Within MACE-MPA-0 (machine-learned potential), the (110) surface of Cd2ZnTe3 (Cmc21) (8.8 Å film) is found to have a surface energy of 0.1 J/m^2. Within PBE, a substitutional Nb impurity at the Ti site in tetragonal titanium nickel tin (I-4m2) (under +0.75% of biaxial strain in the (001) plane, 12.5% Nb) is found to have an a of 4.238 Å, a c-axis lattice parameter of 5.931 Å, a mean dopant–neighbour distance over the 4 closest atoms of 2.573 Å and a change in average atomic volume of 0.156 %.